DFT results

With phonons at Γ and the response to a field (r²SCAN), we obtain for Cu2InGaSeS3 (space group P1) a static dielectric constant used in AMSET of 11.1 and an effective polar phonon energy of 33 meV.

Calculations on monoclinic Bi<sub>4</sub>RbSe<sub>7</sub> (space group C2/m) with phonons at Γ and the response to a field (r²SCAN+rVV10) yield a static dielectric constant used in AMSET of 38.1 and an effective polar phonon energy of 18 meV.

Calculations on Hg2BeTe3 (space group Cc) with phonons at Γ and the response to a field (r²SCAN+rVV10) yield a static dielectric constant used in AMSET of 17.3 and an effective polar phonon energy of 12 meV.

With phonons at Γ and the response to a field (r²SCAN+U), we obtain for tetragonal TiGe<sub>2</sub>O<sub>6</sub> (space group P4<sub>2</sub>/mnm) (temperature: 900, bands: hse06, carriers: holes, doping: 19) a static dielectric constant used in AMSET of 22.8 and an effective polar phonon energy of 86 meV.